DFT results

Task: estimate the BEEF-vdW result for AlInNb2O8 [Cm] (remark: doubtful: it includes the strain energy of another functional's geometry).
Answer: ΔH_mix relative to AlNbO4 (C2/m) and InNbO4 (C2/m) 47.34 meV/atom